Calculated properties

Calculations on diffusion of Si along the (10$\bar{1}$3)[1$\bar{2}$10] symmetric tilt GB in hcp Ru with GGA-PBEsol (remark: the same calculation in r2SCAN missed its lab check) yield a segregation energy from its most stable site in bulk Ru (negative if bound) of -0.72 eV.